Computed values

## otherwise H-saturated Ge(001)(2×1), reaction GeH3C4H9(g) → GeH2C4H9* + H* (dissociative adsorption) at the two atoms of one dimer (bare Ge and bare Ge), 2.56 nm² simulation cell
HSE06-D3(BJ)//r2SCAN+rVV10 with a ωB97M-V cluster correction results
remark: not checked against measurements
pre-reaction adsorption energy, negative when bound: -0.67 eV
ΔE<sub>rxn</sub> from the separated reactants to the product: -2.15 eV

## gallium(III) phosphide, diffusion of the S<sub>P</sub>-V<sub>P</sub> complex, path: the lowest for long-range travel, charge -2
HSE06 results
remark: not checked against measurements
migration energy ΔE<sub>m</sub>: 3.01 eV

## reaction Ni(EtCp)2* → Ni(cyclo[C(CHCH3)CHCHCHCH])(EtCp)* + H* on Al-terminated NiAl(100)
r2SCAN+rVV10//rev-vdW-DF2 results
remark: the same calculation in rev-vdW-DF2 missed its lab check
activation barrier relative to the adsorbed reactant: 0.96 eV
TS energy vs. gas-phase reactant: -1.17 eV

## amorphous In-Ga-O with In:Ga = 2:1, O atom (bonded to 1 In and 2 Ga; 3.03 Å from the defect) at an O vacancy (charge +2; the missing O was bonded to 2 In and 1 Ga; nearest metals Ga at 2.0 Å, In at 2.3 Å, In at 2.6 Å, Ga at 2.9 Å and Ga at 3.7 Å)
r2SCAN results
remark: such values missed their lab check; a learned potential made the glass
electric quadrupole coupling constant C_Q of the O-17 nucleus: 5.15 MHz
electric-field-gradient (EFG) asymmetry η: 0.18

## m-hafnia, Sn<sub>Hf</sub>-La<sub>Hf</sub> associate, charge 0, spin 1/2, about C1 symmetry, nucleus: Hf with 7 O at 2.02 to 2.30 Å, 2.16 Å from the atom with the most spin
PBEsol on HSE06 geometries results
Voronoi spin population of the atom: 0.000 electrons

## gaseous C6F6, name: hexafluorobenzene
G0W0@ωB97X-D3(BJ)//ωB97X-D3(BJ) results
E<sub>B</sub> of occupied level 1 (numbered from the HOMO, degenerate levels grouped): 10.1 eV
E<sub>B</sub> of occupied level 2 (numbered from the HOMO, degenerate levels grouped): 13.2 eV
E<sub>B</sub> of occupied level 3 (numbered from the HOMO, degenerate levels grouped): 14.3 eV
E<sub>B</sub> of occupied level 4 (numbered from the HOMO, degenerate levels grouped): 15.2 eV
E<sub>B</sub> of occupied level 5 (numbered from the HOMO, degenerate levels grouped): 16.4 eV
E<sub>B</sub> of occupied level 6 (numbered from the HOMO, degenerate levels grouped): 17.0 eV

## near-interfacial B_Si defect with H incorporated in SiO<sub>2</sub>-on-Si(001), in the silicon, 0.6 Å away from interface 1
HSE06 results
remark: one site in one model
total spin magnetic moment (q = -2): 0.00 μ_B

## amorphous In-Ga-Zn-O (In:Ga:Zn = 1:3:2), O atom (bonded to 2 In and 1 Ga; 3.83 Å from the defect) at an O vacancy (charge +2; the missing O was bonded to 1 In, 1 Ga and 2 Zn; nearest metals Ga at 2.0 Å, Zn at 2.1 Å, Zn at 2.5 Å, In at 2.7 Å and Ga at 3.5 Å)
LAK on r2SCAN geometries results
remark: such values missed their lab check; a learned potential made the glass; includes a lasting rearrangement of the glass
electric quadrupole coupling constant C_Q of the O-17 nucleus: 4.06 MHz

## vacant As site close to the coherent, pseudomorphic In<sub>0.5</sub>Ga<sub>0.5</sub>P/GaAs(001) interface, 7.7 Å inside the GaAs layer from interface no. 1, 4-fold Ga coordination
HSE06 results
remark: one site in one model; a metastable level; this method missed its lab check
E(+1/0) − E<sub>V</sub>, with E<sub>V</sub> of In<sub>0.5</sub>Ga<sub>0.5</sub>P: 1.11 eV
energy from the +1/0 defect transition level up to the In<sub>0.5</sub>Ga<sub>0.5</sub>P CBM: 0.65 eV
E(0/-1) − E<sub>V</sub>, with E<sub>V</sub> of GaAs: 0.62 eV
energy from the 0/-1 defect transition level up to the GaAs CBM: 0.63 eV
E(0/-1) − E<sub>V</sub>, with E<sub>V</sub> of In<sub>0.5</sub>Ga<sub>0.5</sub>P: 0.97 eV
energy from the 0/-1 defect transition level up to the In<sub>0.5</sub>Ga<sub>0.5</sub>P CBM: 0.79 eV

## alpha-Al2O3 (R-3c), Au on Al's site, charge 0, spin 1, about C3 symmetry, nucleus: O with 4 Al at 1.83 to 2.00 Å, 4.21 Å from the atom with the most spin, mean of 3 alike
HSE06 results
¹⁷O isotropic hyperfine coupling constant: -2.71 MHz
anisotropic ¹⁷O hyperfine coupling constant b (A∥ = a + 2b): -0.86 MHz
electric quadrupole interaction constant eQV_zz/h of O-17: 2.17 MHz
EFG asymmetry (V<sub>xx</sub> − V<sub>yy</sub>)/V<sub>zz</sub>: 0.87
Voronoi spin population of the atom: 0.009 electrons
local s-channel spin population (PAW-sphere projection): 0.001 electrons

## reaction AlH3(N(CH3)3)* → AlH2(N(CH3)3)* + H* on Al-terminated θ-CuAl2(001) precovered with 2.2 hfac per nm², 1.83 nm² cell, hfac: hexafluoroacetylacetonate
r2SCAN+rVV10//rev-vdW-DF2 results
remark: the same calculation in rev-vdW-DF2 missed its lab check on clean surfaces' barriers; the layer has a lower arrangement that the search missed; counts from the reactant's rearranged layer; the top may be too high, as its layer is in a higher form than the reactant's; the search may have missed a lower arrangement of the layer
TS energy vs. gas-phase reactant: -1.86 eV

## rutile stannic oxide (P4<sub>2</sub>/mnm, #136), Mo<sub>Sn</sub>, total magnetic moment 0 μB for q = +2 and 1 μB for q = +1
HISS + one-dimensional multiphonon theory with HSE06 coupling results
remark: other routes probably dominate; depends on where the coupling is taken; such values missed their lab check badly, and real capture can be far faster
hole trapping cross-section at 300 K, direct multiphonon mechanism, trap charge +1 before capture: 2.1e-21 cm²

## Si(100)-(2×1) with two F atoms per dimer, one at each end, Ta atom (bonded to 5 N, and to F of the surface) of intact adsorbed Ta(NMe2)5, adsorbed at a surface density of 0.85 × 10¹⁴ per cm²
r2SCAN on r2SCAN+rVV10 geometries results
remark: at best metastable, as a reacted form is lower
Bader charge on Ta in the ground state: 2.59 e
Bader charge on core-ionised Ta, counting the hole's positive charge: 2.30 e
Bader electron gain ΔN of the adsorbate in response to core ionization (overestimates the transferred charge): 0.16

## hydroxylated hexagonal La2O3(0001), with 10.0 OH per nm², O atom (in CHO2; bonded to C; accepting an H bond from O) of reacted HCOOH (split into CHO2 (on La) and H (on O)), coverage 0.83 per nm²
r2SCAN ΔSCF on r2SCAN+rVV10 geometries results
remark: its lab check passed, but had no case like this; one of several forms of this termination; the surface is metastable, as it has a lower form; other products may be lower; a little less sure, as it converged slowly
O 1s BE (vs. E<sub>vac</sub> of the adsorbate-free surface, one-point calibration to experiment): 535.15 eV

## wurtzite AlN (P63mc), Ca on Al's site next to a vacancy of N, in its lowest form at each charge
DD-r2SCAN results
remark: not checked against measurements
(+1/0) thermodynamic transition level above the valence band edge: 2.32 eV
dε(+1/0)/dP, referenced to the VBM: -14 meV/GPa
pressure coefficient of E<sub>C</sub> − ε(+1/0): 58 meV/GPa

## the reaction Si2H6* → SiH3SiH2* + H* on Ni/Si-terminated NiSi(111) precovered with 6.9 Cl per nm², 1.16 nm² cell
r2SCAN+rVV10//rev-vdW-DF2 results
remark: not checked against measurements; the layer rearranges into a higher form than its reference, and a lower one may exist
reaction energy at infinite separation of the adsorbed species: -0.41 eV

## bixbyite indium(III) oxide, Sn<sub>In</sub>-C<sub>O</sub> associate, charge 0, spin 1/2, on the In site with 6 O at a mean 2.18 Å, about C1 symmetry, nucleus: In with 5 O at 2.14 to 2.43 Å and 1 C at 2.18 Å, 2.18 Å from the atom with the most spin
DD-PBE0 on HSE06 geometries results
NQCC of ¹¹⁵In: -264 MHz
Voronoi spin population of the atom: -0.001 electrons

## α-cristobalite SiO<sub>2</sub>(101) slab terminated by 4.9 single Si–OH groups per nm² of surface, etch step (*O)SiF2(CH3) + HCl(g) → *OH + SiClF2(CH3)(g) (HCl breaking the last Si-O back bond), lateral cell size: 1.63 nm²
r2SCAN+rVV10 results
ZPE correction to E<sub>a</sub> (adsorbed state → TS): 0.08 eV
zero-point energy correction to the TS energy with respect to the isolated reactants: 0.13 eV
change in zero-point energy upon adsorption, before reaction: 0.05 eV
zero-point energy correction to the reaction energy from separated reactants to separated products: 0.10 eV

## amorphous Ga-Zn-O with Ga:Zn = 1:2, H that isn't a hydroxyl's at an O vacancy holding one H (charge 0; with one electron trapped on metals)
LAK on r2SCAN geometries results
remark: not checked against measurements; a learned potential made the glass; such forms are almost never the stable ones; some sites may ionize in a larger cell; some sites aren't minima in HSE06
Fermi contact term for ¹H, mean over the 7 sites bonded to 2 Zn: 99 MHz

## the aqueous cleavage of the Si-Si bond of SiH(SiH3)2-SiH3 (a cluster model of silicon) by OH⁻, 6 further explicit waters, etchant at 1 mol/L, associative path
ωB97M-V/SMD//B3LYP-D4 results
remark: this method missed its lab check
ΔE<sub>el</sub>(separated reactants → product complex): -110.5 kJ/mol

## gallium(III) nitride, Sc<sub>Ga</sub>-Mn<sub>Ga</sub> associate, charge +2, spin 1, about Cs symmetry, nucleus: Sc with 4 N at 2.04 to 2.14 Å, part of the defect, 3.18 Å from the atom with the most spin
PBEsol on HSE06 geometries results
remark: transition-metal guests' couplings missed their lab check
a<sub>iso</sub>(⁴⁵Sc): 9.39 MHz
⁴⁵Sc dipolar hyperfine coupling constant T (A<sub>∥</sub> = a<sub>iso</sub> + 2T): 1.00 MHz

## bare Rh(111) surface, ordered monolayer of the amine C18H39N (R-NH2 → RNH2*, R = octadecyl), 4.02 molecules/nm², 1 per cell
rev-vdW-DF2 results
n(gauche) for the tail bonds: 0 per cell
average number of molecule–surface bonds: 1 per molecule
N(molecule)–Rh(surface) bond length: 2.15 angstrom

## zinc-blende InP (F-43m), C on P's site next to a vacancy of P, charge +2, Cs symmetry
r2SCAN results
mean C–In distance over 3 neighbors of the defect C atom in a 64-site cell with one k-point: 2.205 angstrom
total spin moment m<sub>spin</sub>: 0 μ_B

## adsorbed SiH<sub>3</sub>Cl on the Si-terminated CoSi<sub>2</sub>(111) slab with a preadsorbed iPr-amd coverage of 1.3 nm⁻², 1.49 nm² cell, iPr-amd: N,N'-diisopropylacetamidinate
optB88-vdW//rev-vdW-DF2 results
remark: the same calculation in rev-vdW-DF2 missed its lab check on clean surfaces
surface binding energy of the adsorbate, E<sub>b</sub> (negative if bound): -0.49 eV

## gas-phase protonolysis TS for GeH<sub>4</sub> + PH<sub>3</sub> → GeH<sub>3</sub>PH<sub>2</sub> + H<sub>2</sub>, on the S = 0 spin surface
ωB97X-D3(BJ) results
absolute frequency of the imaginary mode: 1678 cm-1
sum of Hirshfeld atomic charges Σq over the fragment from reactant 1: -0.05 e

## B diffusion along the [1-100] symmetric tilt boundary with a (11-23) boundary plane in hcp Ru
r2SCAN results
remark: this method missed its lab check
E<sub>m</sub> of interstitial B along [1-100]: 1.25 eV
E<sub>m</sub> of interstitial B along [11-2-2]: 1.56 eV

## antiparallel-stacked HfS<sub>2</sub> bilayer (interlayer sliding, AbC AcB → AbC BaC), under -4% biaxial strain, stacking listed bottom to top, anions in uppercase
optB86b-vdW results
remark: not checked against measurements; this method probably binds layers somewhat too strongly
interlayer adhesion energy: 22.66 meV Å⁻²
energy barrier to lateral sliding of the layers: 10.78 meV per unit cell
interlayer slip barrier per unit interface area: 1.035 meV Å⁻²

## polar Pca2₁ phase of ZrO<sub>2</sub> with 6.25 cat.% La and compensating vacancies on 1.56% of O sites, (001) film, +3% biaxial strain, Zr<sub>30</sub>La<sub>2</sub>O<sub>63</sub> SQS cell, homogeneous polarization switching via Pbcm with O crossing the cation planes
HSE06 on r2SCAN+rVV10 geometries results
remark: not checked against measurements
barrier height for polarization switching: 187.3 meV per formula unit

## amorphous Ga-Zn-O with Ga:Zn = 1:5, O atom (bonded to 4 Zn; 2.51 Å from the defect) at an O vacancy with one H 2.8 Å away (charge -1; as H on metal; the missing O was bonded to 1 Ga and 2 Zn; the metals nearest to the vacant site are Zn at 1.5 Å, Ga at 1.6 Å, Zn at 1.9 Å, Zn at 3.2 Å and Zn at 3.5 Å)
HSE06 on r2SCAN geometries results
remark: such values missed their lab check; a learned potential made the glass; metals trap two of the electrons, and in HSE06 such forms are almost never as stable as charge +1
electric quadrupole coupling constant C_Q of the O-17 nucleus: 4.44 MHz

## F/Al(110) at a coverage of 17.8 atoms/nm², recoil ejection of F from the surface, 0.90 nm² slab at 0 K, outermost F with 2 bonds to substrate Al, launched at 10.02 eV along the outward normal, single run
r2SCAN molecular dynamics results
remark: the fragment may still share charge with the slab where its flight was stopped
instantaneous E<sub>k</sub> of F in the surface-normal direction at 5.48 fs: 8.55 eV
instantaneous E<sub>k</sub> of F in the surface-normal direction at 11.65 fs: 6.24 eV
instantaneous E<sub>k</sub> of F in the surface-normal direction at 17.64 fs: 4.67 eV
instantaneous E<sub>k</sub> of F in the surface-normal direction at 26.08 fs: 3.32 eV
instantaneous E<sub>k</sub> of F in the surface-normal direction at 36.04 fs: 2.41 eV
instantaneous E<sub>k</sub> of F in the surface-normal direction at 45.6 fs: 1.91 eV

## isolated Ga adatom on TiN(111) with O adsorbed at full coverage on the would-be N sites of the next layer
rev-vdW-DF2 results
remark: the same calculation in r2SCAN+rVV10 missed its lab check on barriers; an idealized termination
hopping barrier along the easiest diffusion direction: 0.035 eV

## wurtzite ZnO (P63mc), Cu on Zn's site next to In on Zn's site, charge +1, spin 1/2, about C1 symmetry, nucleus: Cu with 4 O at 1.91 to 2.14 Å, part of the defect and with the most spin
r2SCAN on HSE06 geometries results
remark: transition-metal guests' couplings missed their lab check; much of the isotropic part may be the PAW potential's error; the orbital term is left out, and may be large
A<sub>iso</sub>(⁶³Cu): -190 MHz